Q: What does r²SCAN give for Hf4AlN2 (Cmcm) (remark: metallic, and in good metals electrons carry most of the heat)?
A: The B/G is 1.74, the P-wave velocity VP is 5.20 km s⁻¹, the transverse acoustic velocity is 2.96 km s⁻¹, the average sound velocity is 3.29 km s⁻¹, the TD is 396 K and the κL,min is 1.0 W m⁻¹ K⁻¹.

Task: estimate the r²SCAN+rVV10 result for Cs2LiLuBi2 (Ibam).
Answer: atomic volume 39.6 Å^3/atom

Task: estimate the r²SCAN result for ScTa3Ru4 (Pmmm).
Answer: logarithmic volume derivative of the magnetic moment 9.35 and hydrostatic bulk modulus 230 GPa

Task: estimate the r²SCAN+rVV10 result for C14H19NO5 (P-1).
Answer: energy above hull (E_hull) 237 meV atom⁻¹, cohesion energy 4.66 eV/atom and density 1.37 g/cm³

Task: estimate the r²SCAN+rVV10 result for C6H5N5 (Cc).
Answer: elastic stiffness constant C11 17.2 GPa, elastic stiffness constant C12 12.2 GPa, elastic stiffness constant C13 13.4 GPa, elastic stiffness constant C22 54.5 GPa, elastic stiffness constant C23 36.8 GPa and elastic stiffness constant C33 47.4 GPa

Task: estimate the r²SCAN+U result for VO (Pmmn).
Answer: hole effective mass along [010] 2.7 m₀, a-axis hole effective mass 3.1 m₀ and hole effective mass along the c axis 38 m₀

Q: What does r²SCAN+rVV10 shifted to the HSE06 gap give for C26H20N6O12 (P-1)?
A: The direct-transition absorption onset at α = 1 × 10⁴ cm⁻¹ is 3.30 eV, the calculated excess of the optical onset over the energy gap is 0.12 eV, the direct-transition absorption onset at α = 10 × 10⁴ cm⁻¹ is 3.44 eV, the direct-transition absorption coefficient α(589 nm) is 0.00 per μm and the theoretical maximum power conversion efficiency of a 0.5 μm thick solar cell from direct absorption is 2.3 %.

Q: What does r²SCAN shifted to the HSE06 gap give for Sr3PuO6 (R-3)?
A: The real part of the refractive index at 589 nm with the electric field perpendicular to c is 1.96 and the refractive index along the c axis at 589 nm is 1.92.

Q: What does r²SCAN give for VFeSi (Amm2)?
A: The bulk elastic modulus is 181 GPa.

Task: estimate the r²SCAN result for Ba3Pt3Zn (C2/m).
Answer: first-neighbor distance r(Pt–Zn) 2.61 Å, distance between nearest platinum atoms 2.88 Å and first-neighbor distance r(Ba–Pt) 3.20 Å

Task: estimate the r²SCAN result for V5MoRu4 (P4/mmm).
Answer: CIELAB lightness L* 82, colour parameter a* 1, CIELAB b* -2 and C* 2

Q: What does r²SCAN+rVV10 give for Ca2(CN2)I2 (C2/m)?
A: The calculated minimum direct band gap with spin-orbit coupling is 4.18 eV.

Task: estimate the r²SCAN result for CaAl2Si2 (P63/mmc).
Answer: plasma frequency 2.06 eV, root mean square (RMS) electron velocity on the Fermi surface 4.78 ×10⁵ m/s, figure of merit ρ0λ 59.7 ×10⁻¹⁶ Ω m², minimum plasma frequency 1.95 eV, max. plasma freq. 2.27 eV and ρλ along the most favorable axis 48.9 ×10⁻¹⁶ Ω m²

Q: What does r²SCAN give for Mn2Co2GaGe (Pmc21)?
A: The Ga atomic magnetic moment μ(Ga) is -0.09 μB and the Ge atomic magnetic moment μ(Ge) is -0.09 μB.

Task: estimate the HSE result for C22H30CuN4O14S2 (P-1).
Answer: calculated minimum direct band gap 4.30 eV

Q: What does r²SCAN give for Pu2AsS (R-3m)?
A: The Bader volume averaged over Pu sites is 21.5 Å³, the Bader volume averaged over As sites is 28.8 Å³ and the Bader volume averaged over S sites is 25.1 Å³.